[transition-state theory on HSE06-D3(BJ)//r2SCAN+rVV10] hydroxylated monoclinic HfO2(-111), with 2.3 terminal OH and 2.3 bridging OH per nm², reaction O-H* + SiH3Me → O-SiH2Me* + H2 (first ligand exchange), 1.31 nm² cell (remark: r2SCAN+rVV10 missed its lab check on barriers): log10 of the pseudo-first-order rate constant (s⁻¹) for reaction of a free site with the gas at 1 Torr and 100 °C = -0.5, log10 of the pseudo-first-order rate constant (s⁻¹) for reaction of a free site with the gas at 1 Torr and 200 °C = 0.0, log10 of the pseudo-first-order rate constant (s⁻¹) for reaction of a free site with the gas at 1 Torr and 300 °C = 0.3, log10 of the pseudo-first-order rate constant (s⁻¹) for reaction of a free site with the gas at 1 Torr and 400 °C = 0.6, log_10 k(100 °C) for barrier crossing by the adsorbed reactant (k in s⁻¹) = 2.2, log_10 k(200 °C) for barrier crossing by the adsorbed reactant (k in s⁻¹) = 4.4
[HSE06-D3(BJ)//r2SCAN+rVV10] H-covered Si(001)-2×1, neutral In atom on Si's site, 2.36 nm² cell (remark: its electronic state is in doubt; its k-points omit Γ, so the gap may be too wide): computed gap of the thin slab with its surface states (with In in the third atomic layer (between the dimer rows)) = 0.39 eV, highest occupied level of the slab (with In in the third atomic layer (between the dimer rows), relative to vacuum) = -5.30 eV, lowest unoccupied level of the slab (with In in the third atomic layer (between the dimer rows), relative to vacuum) = -4.90 eV, computed gap of the thin slab with its surface states (with In in the third atomic layer (under a dimer row)) = 0.45 eV, highest occupied level of the slab (with In in the third atomic layer (under a dimer row), relative to vacuum) = -5.32 eV, lowest unoccupied level of the slab (with In in the third atomic layer (under a dimer row), relative to vacuum) = -4.87 eV
[DFT (PBEsol)] a 3-atom Ta cluster on bare GaN(10-10), lowest form found, unreacted with the surface (remark: the same calculation in r2SCAN+rVV10 missed its lab check; the intact adatom is only metastable; rests on an intact structure that is metastable against reacting with the surface; the flat form isn't level): Eb/n relative to isolated adatoms (positive = attractive) = 0.17 eV, E_detach (one atom to an isolated adatom) = 0.95 eV
[detailed balance with unit sticking on rev-vdW-DF2] Al(N,N'-dimethylacetamidinate)(CH3)2 on Al-terminated Ni2Al3(10-11), Me-amd: N,N'-dimethylacetamidinate (remark: this method missed its lab check on binding energies): base-10 logarithm of the desorption rate constant in s⁻¹ at 200 °C = -2.3, base-10 logarithm of the desorption rate constant in s⁻¹ at 300 °C = 1.9, base-10 logarithm of the desorption rate constant in s⁻¹ at 400 °C = 4.7
[HSE06 on r2SCAN geometries] non-crystalline In–Ga–Zn oxide with [In]:[Ga]:[Zn] = 2:3:1, Ga atom (bonded to 5 O at 1.84 to 2.34 Å), melt-quench model no. 3, without defects (remark: such values missed their lab check; a learned potential made the glass): C_Q(⁷¹Ga) = -5.9 MHz
[binary-encounter-Bethe (BEB) theory on Hartree-Fock orbitals with an ωB97M-V threshold] gaseous SiF(OMe), name: fluoro(methoxo)silicon (remark: this method missed its lab check): total electron-impact ionization cross section at the peak = 7.70 Å²
[r2SCAN+rVV10] α-cristobalite SiO2(101) surface with 4.9 single silanol groups per nm², band of the Si-O stretch of OH bonded to Si (mixed with the bend of OH bonded to Si; motion of the slab's own bonds; 8 modes per cell) at the reacting site after the step O-SiMe3* + AlCl3 → O-AlCl2* + SiMe3Cl (earlier: SiMe3(NMe2) binds at O-H and loses NMe2 as HNMe2), computational cell 1.6 nm² in area (remark: the product may have lower forms): average length of the stretching bonds = 1.626 Å, axial component of the bond's Cartesian interatomic force constant = 27.0 eV/Å², weight of the assigned motion in the band = 54 %
[BEEF-vdW on rev-vdW-DF2 geometries] bare Ta(110), ordered monolayer of the carboxylic acid C13H10O2 (R-COOH → RCOO* + ½ H2, R = biphenyl-4-yl), 5.21 molecules per nm², 2 per cell (remark: not checked against measurements; a carboxylate has bent over, and binds through its carbon too): energy change per molecule on reaction of the gas with the uncoated surface (negative if energy is released) = -2.38 eV
[DFT (r2SCAN)] monoclinic zirconium oxide, pair made of chlorine replacing oxygen and a zirconium monovacancy (Cl_O–V_Zr), charge -1, on the O site with 3 Zr at 2.05 to 2.16 Å, atom: Cl with 1 O at 1.67 Å and 2 Zr at 2.94 to 3.25 Å, part of the defect: ground-state q_Bader(Cl) = 0.16 e
[DFT (PBEsol)] NbAl3 (niobium trialuminide) (space group I4/mmm), D0₂₂, ideal shear in the (001)[110] system, relaxed (other stresses zero) (remark: the same calculation in r2SCAN missed its lab check; in r2SCAN an instability sets in before the peak): theoretical strength in shear τth (first local maximum of the Cauchy stress) = 17.6 GPa
[hybrid DFT (HSE06)] alpha-Al2O3 (space group R-3c), Ta on Al's site, charge +1, spin 1/2, about C1 symmetry, nucleus: Ta with 6 O at 1.91 to 2.09 Å, part of the defect and with the most spin (remark: transition-metal guests' couplings missed their lab check; much of the isotropic part may be the PAW potential's error; the PAW potential made test molecules' isotropic parts too large; the orbital term is left out, and may be large; the isotropic part lacks core polarization; in a test radical the isotropic part was over 25% off the all-electron value): smallest-magnitude principal value of the ¹⁸¹Ta hyperfine coupling tensor = -385 MHz, principal ¹⁸¹Ta HFCC (second largest in magnitude) = -414 MHz, tantalum-181 principal hyperfine parameter of greatest magnitude = -658 MHz
[ωB97M-V//ωB97X-D3(BJ)] gas-phase reaction GeH3(hmds) + e⁻ → GeH3⁻ + hmds, hmds: bis(trimethylsilyl)amido (remark: not checked against measurements): minimum energy thermochemically required for the reaction at 0 K = 2.14 eV
[LAK with a full core hole on r2SCAN geometries] non-crystalline In–Ga–Zn oxide with [In]:[Ga]:[Zn] = 10:1:1, mean spectrum of 8 random O atoms, melt-quench model no. 5, without defects, 1 eV smearing, energy calibration from the experimental ZnO peak position (remark: not checked against measurements; a learned potential made the glass): O K-edge σ_abs at peak 1 of 2 = 1.02 Mb, oxygen K-edge photoabsorption cross section at peak 2 of 2 = 0.66 Mb
[DFT (r2SCAN)] B on Si's site near the interface of SiO2 on Si3N4, 0.8 Å into the amorphous SiO2 from interface 2, at a site bonded to 1 N + 3 O, Fermi level at the VBM of amorphous Si3N4, against α-rhombohedral B and Si (remark: one site in one model; not checked against measurements): formation energy (q = +1) = 4.58 eV, formation energy (q = 0) = 3.10 eV, formation energy (q = -1) = 3.00 eV
[DFT (r2SCAN)] non-crystalline In–Ga–Zn oxide with [In]:[Ga]:[Zn] = 2:1:1, Zn atom (bonded to 5 O; to 4 O without the defect; 3.00 Å from the defect) at an O vacancy with one H 3.4 Å away (charge -1; as H on metal; the missing O was bonded to 3 In and 1 Zn; the metals nearest to the vacant site are Ga at 1.6 Å, In at 1.7 Å, In at 2.4 Å, Zn at 3.0 Å and In at 3.6 Å) (remark: not checked against measurements; a learned potential made the glass; metals trap two of the electrons, and in HSE06 such forms are almost never as stable as charge +1; without the cell's charged background, about 0.2 eV higher per unit of positive charge; with the core hole its sign may differ): initial-state Zn 1s binding energy relative to the average for zinc in the defect-free film = -0.43 eV, Zn 1s binding energy shift in the initial-state approximation, relative to the same atom without the defect = -0.26 eV
[optB88-vdW//rev-vdW-DF2] H2 coadsorbed with EtCp on Ir(211) (EtCp preadsorbed at 2.2 nm⁻²), slab area 1.82 × 10⁻¹⁴ cm² per cell (remark: the same calculation in rev-vdW-DF2 missed its lab check on clean surfaces): ΔE_ads (negative for stable adsorption) = -0.09 eV
[PBEsol on HSE06 geometries] bixbyite indium sesquioxide, technetium replacing indium (Tc_In), charge +3, spin 1/2, on the In site with 6 O at a mean 2.19 Å, about C2 symmetry, nucleus: Tc with 6 O at 1.78 to 2.18 Å, part of the defect and with the most spin (remark: transition-metal guests' couplings missed their lab check; the orbital term is left out, and may be large): A_iso(⁹⁹Tc) = -219 MHz, technetium-99 anisotropic hyperfine coupling b (A∥ = a + 2b) = -123 MHz
[LAK on r2SCAN geometries] non-crystalline In–Ga–Zn oxide with [In]:[Ga]:[Zn] = 2:1:3, O atom (bonded to 2 In and 1 Zn; 3.88 Å from the defect) at interstitial H (charge -1; as a hydroxyl; nearest metals Zn at 2.2 Å, In at 2.4 Å, In at 2.6 Å, Zn at 2.7 Å and Zn at 2.8 Å) (remark: such values missed their lab check; a learned potential made the glass; it may ionize in a larger cell; metals trap two of the electrons, and in HSE06 such forms are almost never as stable as charge +1): nuclear quadrupole coupling constant C_Q of ¹⁷O = 4.31 MHz
[optB88-vdW//rev-vdW-DF2] the reaction CH3CH2I* → CH2CH2I* + H* on Ru(0001) precovered with 2.9 CH2CHCH2 per nm², 1.02 nm² cell (remark: the same calculation in rev-vdW-DF2 missed its lab check on clean surfaces' barriers): forward barrier Ea,fwd, referenced to the adsorbed reactant = 1.07 eV
[DFT (r2SCAN)] Ge (germanium) (space group Fd-3m), Na interstitial at the perfect screw dislocation, Burgers vector 1/2⟨110⟩, line along ⟨110⟩, core structure: glide set, reconstructed with a double period, one defect per 16.1 Å of line (remark: this method missed its lab check in Si; the clean core has a lower form, which was corrected for): Eb to the dislocation (Eb > 0 attractive), EF − E_VBM = 0.05 eV = 1.10 eV, Eb to the dislocation (Eb > 0 attractive), EF − E_VBM = 0.15 eV = 1.10 eV
[DD-r2SCAN + one-dimensional multiphonon theory with HSE06 coupling] diamond cubic elemental silicon, pair made of platinum at a substitutional site and tellurium at a substitutional site (Pt_Si–Te_Si), N↑ − N↓ equivalent to 1 μB at q = +1 and 0 μB at q = 0 (remark: the spin is unsure; from an extrapolated curve; other routes probably dominate; such values missed their lab check badly, and real capture can be far faster): direct multiphonon hole capture cross-section at 300 K, charge state 0 = 4.1e-19 cm²
[HSE06 on r2SCAN geometries] non-crystalline In–Ga–Zn oxide with [In]:[Ga]:[Zn] = 1:4:1, Ga atom (bonded to 5 O; 2.40 Å from the defect) at interstitial H (charge +1; as a hydroxyl; nearest metals Ga at 2.4 Å, Ga at 2.4 Å, Ga at 2.7 Å, In at 3.1 Å and Ga at 3.1 Å) (remark: such values missed their lab check; a learned potential made the glass): C_Q(⁷¹Ga) = 13.4 MHz
[rev-vdW-DF2] the reaction cyclo[C(CH3)CH2CH2CH2CH]* → cyclo[C(CH3)CH2CH2CHCH]* + H* on Al-terminated D023-ZrAl3(110) (remark: not checked against measurements): reaction energy with each species adsorbed separately = 0.08 eV
[r2SCAN+rVV10] one O2 molecule on free-standing monolayer h-BN with a four-atom hole (one N and its three neighbours) whose 6 rim atoms each carry one H, in its physisorption well: centre-of-mass distance to the sheet's mid-plane = 2.29 Å, lateral distance of the center of mass from the defect center = 1.71 Å, tilt angle θ between the molecular axis and the 2D sheet's normal = 75 degrees, net molecular charge (Bader) = -0.01 e, shortest O(molecule)–H(sheet) distance = 2.47 Å, shortest O(molecule)–B(sheet) distance = 3.25 Å
[r2SCAN+rVV10] substitutional S on the O site near the interface of amorphous HfO2 on monolayer MoS2, 0.9 Å from interface 2 in a-HfO2, coordinated by 3 Hf (remark: one site in one model; a metastable level in HSE06; includes a wider rearrangement of the stack; not converged with the cell's size; the same calculation in HSE06 missed its lab check): trap energy above the valence band of 1L MoS2, +4/+3 transition = 1.11 eV
[hybrid DFT (HSE06)] rutile stannic oxide, pair made of aluminum replacing tin and gallium replacing tin (Al_Sn–Ga_Sn), charge -1, spin 1/2, about Cs symmetry, nucleus: O with 1 Al at 2.09 Å, 1 Sn at 2.19 Å and 1 Ga at 2.23 Å, with the most spin: smallest-magnitude principal value of the ¹⁷O hyperfine tensor = 79.3 MHz, ¹⁷O HFC principal value Aii (second largest in magnitude) = 81.7 MHz, largest-magnitude principal value of the ¹⁷O hyperfine tensor = -319 MHz, core correction A1c to the ¹⁷O Fermi-contact hyperfine coupling = 115 MHz
[HSE06 ΔSCF on r2SCAN geometries] non-crystalline In–Ga–Zn oxide with [In]:[Ga]:[Zn] = 1:3:2, In atom (with a share of the trapped electrons; neighbours O at 2.09, 2.13 and 2.19 Å; nearest metal Zn at 2.59 Å; 1.83 Å from the defect) at an O vacancy (charge 0; the missing O was bonded to 2 In, 1 Ga and 1 Zn; nearest metals In at 1.8 Å, Zn at 1.9 Å, In at 2.3 Å, Zn at 3.2 Å and Ga at 3.2 Å) (remark: not checked against measurements; a learned potential made the glass; includes a lasting rearrangement of the glass): In 3d BE shift vs. mean In BE of the defect-free film = -0.69 eV
[DFT (r2SCAN)] Ru2Al3 (space group I4/mmm), vacancy-assisted bismuth migration, begun from Bi on an Ru site and an Ru vacancy, lowest pair configuration with Bi relocated to an Al site (remark: not checked against measurements; an upper bound; activation energies built on it missed their lab check): activation energy for migration within the (001) plane = 3.68 eV, Em (3D), upper bound = 7.41 eV, E_saddle,max (solute hops) − E_min (solute–vacancy pair) = 2.18 eV
[HSE06 on r2SCAN geometries] a-InGaO (In:Ga = 1:1), O atom (bonded to 2 In and 1 Ga; 3.31 Å from the defect) at an O vacancy holding one H (charge +1; as H on metal; the missing O was bonded to 1 In and 2 Ga; nearest metals Ga at 1.9 Å, In at 2.2 Å, Ga at 2.4 Å, Ga at 2.9 Å and Ga at 3.5 Å) (remark: such values missed their lab check; a learned potential made the glass): nuclear quadrupole coupling constant C_Q of ¹⁷O = 4.92 MHz
[DFT (r2SCAN)] heavily P-doped In2O3 (Ia-3) with 3.12% substitution on the In sublattice (9.5×10²⁰ cm⁻³), neutral dopants periodically arranged on sites of symmetry 2 with 6-fold oxygen coordination, undoped lattice constants from r2SCAN, SOC omitted (remark: not checked against measurements): rigid-band Fermi level above the CBM of the pristine host at the same electron density = 1.691 eV, density of states at the Fermi energy for a rigid-band model of the pristine host with equal electron density = 2.4e+21 per eV per cm³
[ωB97M-V//r2SCAN+rVV10] Si(OEt)4 adsorbed on bare β-Si3N4(0001), associative (non-dissociative) adsorption at 0.67 nm⁻² (remark: not checked against measurements; partly dissociated, with a bond stretched by over 18%; the surface is metastable, as it has a lower form): binding energy to the surface (negative if bound) = -5.74 eV
[RPBE on rescaled r2SCAN geometries] HfN (hafnium mononitride) (space group Fm-3m), free-standing (111) nanofilm (thickness 0.39 nm), thickness 3 atomic layers, two Hf-terminated surfaces, T = 300 K, I ∥ [10-1] (remark: not checked against measurements): ballistic conductance per unit width for a Fermi level shift of -0.2 eV = 7.37 G₀/nm, ballistic conductance per unit width for a Fermi level shift of -0.1 eV = 6.43 G₀/nm, ballistic conductance per unit width for a Fermi level shift of +0.1 eV = 5.20 G₀/nm, ballistic conductance per unit width for a Fermi level shift of +0.2 eV = 5.59 G₀/nm